First-principles data

We ran RPBE ΔSCF on r2SCAN+rVV10 geometries on a surface Rh atom (bonded to 9 Rh, and to Ru of the adsorbate; level with the adsorbate-free surface's top heavy atom) beside intact adsorbed RuO4 on clean Rh(111) (coverage 1.01 per nm²) (remark: its lab check passed, but had no case like this; partly dissociated, with a bond stretched by over 18%; at best metastable, as a reacted form is lower) and found that its core-level Rh 3d5/2 binding energy (from the Fermi level, calibrated to one measured line) is 307.07 eV and its core-level Rh 3d5/2 binding-energy shift (relative to the substrate's own line) is -0.15 eV.